DFT results

When oxygen vacancy with incorporated hydrogen near the interface between amorphous HfO2 and the amorphous Al2O3 beneath it (5.5 Å deep in a-HfO2, measured from interface 1) is calculated with HISS (remark: one site in one model; a metastable level in HSE06; the passivant doesn't stay bonded at the defect; includes a wider rearrangement of the stack; its depth differs with its charge; the same calculation in HSE06 missed its lab check), the (+2/+1) charge transition level above the a-HfO2 VBM is 2.65 eV.
We ran HSE on an O vacancy with added N near the interface of amorphous HfO2 on amorphous SiO2 (1.2 Å into the amorphous HfO2 from interface 1) (remark: one site in one model; a metastable level; includes a wider rearrangement of the stack; an unsure charge correction; this method missed its lab check) and found that its (+3/+2) charge transition level above the a-HfO2 VBM is 1.27 eV.
When a near-interface V_P at the HfO2/InP(001) interface, In-terminated (2.0 Å into the InP from interface 2, the lower cation-terminated (001) face of InP against HfO2, at a site bonded to 4 In) is calculated with HSE (remark: one site in one model; a metastable level; this method missed its lab check), the (+2/+1) charge transition level above the a-HfO2 VBM is 1.79 eV and the E_C − E_t (+2/+1, a-HfO2) is 3.76 eV.
When the oxygen vacancy (V_O) close to the interface of gallium-terminated GaAs(001) with HfO2 (3.5 Å into the amorphous HfO2 from interface 2, the lower cation-terminated (001) face of GaAs against HfO2, at a site bonded to 2 Hf) is calculated with HSE (remark: one site in one model; one charge is only metastable; includes a wider rearrangement of the stack; the defect moves or rebonds away from this site; a lower structure may be missing; this method missed its lab check), the (+2/0) charge transition level above the a-HfO2 VBM is 4.45 eV and the E_C − E_t (+2/0, a-HfO2) is 1.10 eV.